Calculated properties

Compound  Case  Functional  Remark  Result
(32-51) twin–matrix interface in WC-type WC  -  DFT-r2SCAN  a lower structure may exist  radius of the largest interstitial hole, to the nearest nucleus 2.02 Å
the CsCl-type NiAl(110) / about 10 Å of melt-quenched W2N / CsCl-type NiAl(110) junction  the lowest in energy of 3 small samples, listed from the bottom up, close-packed rows parallel  PBEsol + Landauer transport  the same calculation in r2SCAN missed its lab check on sharp joins of pure metals; a learned potential made the glass; the film has reacted with the leads  specific resistance 2.81 fΩ m²; mean electron reflection probability 74.6 %; Landauer conductance per area 0.2657 ×10¹⁵ S/m²
(111)-oriented bixbyite In2O3 with 0.6 oxygen atoms per nm² of its clean surface exchanged for chlorine at 2 Cl per O  reaction O(surface) + 2 HCl(g) → 2 Cl(surface) + H2O(g), periodic surface cell, 1.78 nm² in area  HSE06//r²SCAN+rVV10  not checked against measurements  mean reaction energy (from zero up to this coverage) -2.92 eV
Ti single atom + V_S(top) in free-standing GaS monolayer  -  rev-vdW-DF2 on r²SCAN+rVV10 geometries  not checked against measurements; leaving the opening costs more; a lower state that displaces an atom of the sheet isn't counted  barrier to pass through the sheet from its deepest site 2.25 eV